Calculated properties

| formula | symmetry | case | functional | remark | γ_surf [J/m^2] |
|---|---|---|---|---|---|
| Ba3GaTe4I | I4/mcm | (112) surface | r2SCAN meta-GGA | - | 0.3 |
| HfZr5N8 | P21/m | (30-2) facet | r2SCAN meta-GGA | may be polar | 1.9 |